Calculated properties

At the r2SCAN+rVV10 level, La3SiTe2 (space group Immm) shows a first-neighbor distance r(La–Si) of 3.05 angstrom and a first-neighbor distance r(La–Te) of 3.21 angstrom.
According to r2SCAN, Sr2CeSnO6 (space group P21/c) has a first-neighbor distance r(Sn–O) of 2.08 angstrom, a first-neighbor distance r(Ce–O) of 2.23 angstrom and a first-neighbor distance r(Sr–O) of 2.53 angstrom.
According to r2SCAN, VMnRh2 (space group P4/mmm) has a first-neighbor distance r(Mn–Rh) of 2.65 angstrom and a first-neighbor distance r(V–Rh) of 2.65 angstrom.
At the r2SCAN level, Ca3Ga2Ge3 (space group Cmcm) shows a NN Ge–Ge separation of 2.47 angstrom, a first-neighbor distance r(Ga–Ge) of 2.54 angstrom, a first-neighbor distance r(Ca–Ga) of 2.96 angstrom and a first-neighbor distance r(Ca–Ge) of 3.03 angstrom.
At the r2SCAN level, RhCu3 (space group Cmmm) shows a NN Cu–Cu separation of 2.57 angstrom and a first-neighbor distance r(Rh–Cu) of 2.57 angstrom.
According to r2SCAN, Pd3Cu3Au2 (space group Pmmm) has a first-neighbor distance r(Cu–Au) of 2.65 angstrom, a first-neighbor distance r(Pd–Cu) of 2.69 angstrom and a NN Pd–Pd separation of 2.71 angstrom.
At the r2SCAN+U level, Tl2HgNpBr6 (space group R3) shows a first-neighbor distance r(Np–Br) of 2.77 angstrom, a first-neighbor distance r(Tl–Br) of 3.31 angstrom and a first-neighbor distance r(Tl–Hg) of 3.52 angstrom.
At the r2SCAN level, TmAsSe (space group Pnma) shows a NN As–As separation of 2.56 angstrom and a first-neighbor distance r(Tm–Se) of 2.85 angstrom.
At the r2SCAN level, Cu7Zn (space group Fm-3m) shows a NN Cu–Cu separation of 2.55 angstrom and a first-neighbor distance r(Cu–Zn) of 2.55 angstrom.
According to r2SCAN+rVV10, K2PuBr6 (space group C2/m) has a first-neighbor distance r(Pu–Br) of 2.75 angstrom and a first-neighbor distance r(K–Br) of 3.29 angstrom.
At the r2SCAN+rVV10 level, Ba2InGa2Sb4 (space group C2/m) shows a first-neighbor distance r(Ga–Sb) of 2.71 angstrom, a first-neighbor distance r(In–Sb) of 3.14 angstrom and a first-neighbor distance r(Ba–Ga) of 3.51 angstrom.
According to r2SCAN, VCrCo (space group P4/nmm) has a first-neighbor distance r(V–Co) of 2.46 angstrom and a NN Cr–Cr separation of 2.51 angstrom.
According to r2SCAN, Ni3Zn3Ge (space group R-3m) has a first-neighbor distance r(Ni–Ge) of 2.44 angstrom and a first-neighbor distance r(Ni–Zn) of 2.44 angstrom.
At the r2SCAN+rVV10 level, C15H11IO2S (space group P-1) shows a first-neighbor distance r(C–H) of 1.08 angstrom, a first-neighbor distance r(C–O) of 1.37 angstrom, a NN C–C separation of 1.38 angstrom, a first-neighbor distance r(O–S) of 1.50 angstrom and a first-neighbor distance r(C–I) of 2.10 angstrom.
At the r2SCAN level, ScCoBN (space group P4/nmm) shows a first-neighbor distance r(B–N) of 1.48 angstrom, a first-neighbor distance r(Co–B) of 2.02 angstrom and a first-neighbor distance r(Sc–N) of 2.14 angstrom.
At the r2SCAN+U level, Li4MnV3O8 (space group C2/m) shows a first-neighbor distance r(Mn–O) of 1.95 angstrom, a first-neighbor distance r(V–O) of 1.99 angstrom and a first-neighbor distance r(Li–O) of 2.08 angstrom.
At the r2SCAN level, Ti10Sn3Bi3 (space group P-62m) shows a NN Ti–Ti separation of 2.63 angstrom, a first-neighbor distance r(Ti–Sn) of 2.73 angstrom and a first-neighbor distance r(Ti–Bi) of 2.83 angstrom.
According to r2SCAN, PtAlGe (space group F-43m) has a first-neighbor distance r(Pt–Al) of 2.57 angstrom and a first-neighbor distance r(Pt–Ge) of 2.57 angstrom.
According to r2SCAN, Sc12Co6Sb (space group Im-3) has a NN Co–Co separation of 2.14 angstrom, a first-neighbor distance r(Sc–Co) of 2.44 angstrom and a first-neighbor distance r(Sc–Sb) of 3.22 angstrom.
According to r2SCAN, Y2ZnGa5 (space group I4mm) has a first-neighbor distance r(Zn–Ga) of 2.79 angstrom, a NN Ga–Ga separation of 2.80 angstrom and a first-neighbor distance r(Y–Ga) of 2.99 angstrom.
According to r2SCAN+rVV10, HgInSeI (space group P3m1) has a first-neighbor distance r(Hg–In) of 2.66 angstrom, a first-neighbor distance r(In–Se) of 2.66 angstrom and a first-neighbor distance r(Hg–I) of 2.98 angstrom.
According to r2SCAN, Ag6AuGe (space group Amm2) has a NN Ag–Ag separation of 2.87 angstrom, a first-neighbor distance r(Au–Ge) of 2.87 angstrom, a first-neighbor distance r(Ag–Au) of 2.89 angstrom and a first-neighbor distance r(Ag–Ge) of 2.89 angstrom.
At the r2SCAN level, LiNbAs2O6 (space group C2) shows a first-neighbor distance r(As–O) of 1.77 angstrom, a first-neighbor distance r(Nb–O) of 1.90 angstrom and a first-neighbor distance r(Li–O) of 1.99 angstrom.
At the r2SCAN level, Mg3Pd12In (space group P4/mmm) shows a NN Pd–Pd separation of 2.77 angstrom, a first-neighbor distance r(Mg–Pd) of 2.78 angstrom and a first-neighbor distance r(Pd–In) of 2.79 angstrom.